Computed values

Q: What does DFT (r2SCAN) give for a freestanding 0.42-nm-diameter nanowire oriented along the [111] direction of NiAl in #221 (modeled as a periodic Al3Ni3 cell of 6 atoms) (remark: this method missed its lab check on elements' work functions)?
A: The Φ is 4.22 eV.

Task: estimate the DFT (r2SCAN) result for a substrate-free layer, 1.1 nm thick, parallel to the (100) plane of Mo in #229 (7 atomic layers thick, top surface covered by an ordered chlorine overlayer at 10.1 atoms nm⁻²) (remark: this method missed its lab check on elements' work functions).
Answer: average work function of the top and bottom surfaces 4.36 eV

Task: estimate the rev-vdW-DF2 result for γ-TiAl(110) (Al-terminated) with an atomic O adlayer (in-plane cell area 1.37 nm²).
Answer: WF at 0.7 per nm² 4.23 eV and average QTAIM (Bader) charge per adsorbate at 0.7 nm⁻² -1.62 e

Task: estimate the PBEsol on rescaled r2SCAN geometries result for a freestanding 0.61-nm-diameter nanowire oriented along the [111] direction of W in #229 (periodic cell containing 5 atoms) (remark: this method missed its lab check on elements' work functions).
Answer: Φ 4.39 eV

Q: What does r2SCAN+rVV10 give for pseudomorphic Rh on Ir(110) (2 monolayers)?
A: The electron work function is 4.56 eV, the shortest adlayer–Ir(substrate) interatomic distance, first adlayer is 2.72 angstrom, the atoms-in-molecules (AIM) charge per atom of the first layer is 0.05 e, the magnitude of the Hirshfeld spin moment per top-layer atom is 0.75 μ_B and the d-band center of the topmost atomic layer (E_F = 0) is -1.83 eV.

Q: What does r2SCAN+rVV10 give for the initially clean (100) surface of cubic TaN after 1.3 N per nm² were each replaced by 3 F (surface area of 0.77 nm² per cell) (remark: r2SCAN+rVV10's magnetism here may be an artefact; the starting surface has a lower form)?
A: The electron work function is 4.48 eV and the work function change relative to the unmodified surface is 1.35 eV.

Q: What does rev-vdW-DF2 give for an adlayer of RuCp on Ru(0001) (in-plane cell area 1.59 nm²)?
A: The WF at 0.6 per nm² is 4.71 eV, the average QTAIM (Bader) charge per adsorbate at 0.6 nm⁻² is 0.14 e, the WF at 1.3 per nm² is 4.37 eV, the average QTAIM (Bader) charge per adsorbate at 1.3 nm⁻² is 0.08 e, the WF at 1.9 per nm² is 4.06 eV and the average QTAIM (Bader) charge per adsorbate at 1.9 nm⁻² is 0.05 e.

Task: estimate the r2SCAN+rVV10 result for a pseudomorphic Pd film on Ru(0001) (θ = 3 ML).
Answer: electron work function 5.38 eV, shortest adlayer–Ru(substrate) interatomic distance, first adlayer 2.74 angstrom, atoms-in-molecules (AIM) charge per atom of the first layer -0.08 e, magnitude of the Hirshfeld spin moment per top-layer atom 0.14 μ_B and d-band center of the topmost atomic layer (E_F = 0) -1.92 eV

Q: What does r2SCAN+rVV10 give for initially bare Cu(111), after adsorbing 1.5 Br per nm² (0.66 nm² cell) (remark: this method missed its lab check on level shifts)?
A: The electron work function is 4.93 eV and the work function change relative to the unmodified surface is -0.01 eV.

Task: estimate the rev-vdW-DF2 result for the rhodium (111) surface with adsorbed AlF (in-plane cell area 1.01 nm²).
Answer: WF at 11.9 per nm² 4.70 eV, average QTAIM (Bader) charge per adsorbate at 11.9 nm⁻² 1.19 e, WF at 13.9 per nm² 5.03 eV, WF at 14.9 per nm² 4.38 eV, WF at 15.9 per nm² 3.98 eV and average QTAIM (Bader) charge per adsorbate at 15.9 nm⁻² 1.28 e

Task: estimate the rev-vdW-DF2 result for one Au atom on a free-standing trigonal-prismatic (1H) NbS2 monolayer missing one S atom from its upper face (landing site when arriving from above, periodic 47-atom sheet).
Answer: φ on the metal-atom side 6.01 eV

Q: What does RPBE//r2SCAN+rVV10 give for initially clean Ag(111) after adsorption of 4.6 I atoms per nm² (surface area of 0.86 nm² per cell) (remark: r2SCAN+rVV10 missed its lab check on level shifts)?
A: The electron work function is 4.80 eV and the work function change relative to the unmodified surface is 0.54 eV.

Task: estimate the r2SCAN+rVV10 result for a pseudomorphic Re film on Nb(100) (1 ML thick).
Answer: electron work function 4.22 eV, shortest adlayer–Nb(substrate) interatomic distance, first adlayer 2.63 angstrom, atoms-in-molecules (AIM) charge per atom of the first layer -0.88 e, magnitude of the Hirshfeld spin moment per top-layer atom 0.00 μ_B and d-band center of the topmost atomic layer (E_F = 0) -0.21 eV

Task: estimate the PBEsol on rescaled r2SCAN geometries result for a substrate-free layer, 1.94 nm thick, parallel to the (100) plane of RhAl in #221 (13 atomic planes thick, aluminum outermost on each side) (remark: this method missed its lab check on elements' work functions).
Answer: Φ 4.09 eV

Task: estimate the DFT (r2SCAN) result for a free-standing 0.44 nm thick (11-20) film of WC in P-6m2 (3 atomic layers) (remark: this method missed its lab check on elements' work functions; magnetic here, unlike the bulk, perhaps spuriously).
Answer: Φ 4.75 eV

Task: estimate the rev-vdW-DF2 result for atomic O adlayer on Co(0001) (in-plane cell area 0.85 nm²).
Answer: WF at 9.4 per nm² 6.44 eV, average QTAIM (Bader) charge per adsorbate at 9.4 nm⁻² -0.82 e, WF at 11.8 per nm² 6.69 eV, average QTAIM (Bader) charge per adsorbate at 11.8 nm⁻² -0.78 e, WF at 14.1 per nm² 6.86 eV and average QTAIM (Bader) charge per adsorbate at 14.1 nm⁻² -0.74 e